- orthorhombic Ag₄CaSi₂ [Cmmm, orthorhombic]: r2SCAN meta-GGA maximum ρλ over the transport axes 14.9 ×10⁻¹⁶ Ω m²
- monoclinic Cu₂FeNi₄ [C2/m, monoclinic]: r2SCAN meta-GGA maximum ρλ over the transport axes 10.0 ×10⁻¹⁶ Ω m², spin polarization of the current 70 %
- SrIn2Sn6 [Cmmm]: r2SCAN meta-GGA maximum ρλ over the transport axes 22.4 ×10⁻¹⁶ Ω m²
- rhombohedral BiIn₂Te [R-3m, rhombohedral]: r²SCAN+rVV10 maximum ρλ over the transport axes 18.1 ×10⁻¹⁶ Ω m²
- rhombohedral Ga₃Pt₃Y [R-3, rhombohedral]: r2SCAN meta-GGA maximum ρλ over the transport axes 33.7 ×10⁻¹⁶ Ω m²
- WFeNi14 [P4/mmm]: r2SCAN meta-GGA maximum ρλ over the transport axes 17.2 ×10⁻¹⁶ Ω m², spin polarization of the current 27 %
- rhombohedral Ba₃IrK₃O₈ [R-3m, rhombohedral]: r2SCAN meta-GGA maximum ρλ over the transport axes 118 ×10⁻¹⁶ Ω m², spin polarization of the current 100 %
- tetragonal BiSi₂Y₅ [I4/mcm, tetragonal]: r2SCAN meta-GGA maximum ρλ over the transport axes 39.5 ×10⁻¹⁶ Ω m², spin polarization of the current 41 %